r2SCAN run on Ba2Fe2SiO7 in Cmm2, element: O finished: average O 1s screening shift = 1.62 eV
r2SCAN run on Cu1 O2 Y1 in P2/c, monoclinic finished: average O 1s screening shift = 1.40 eV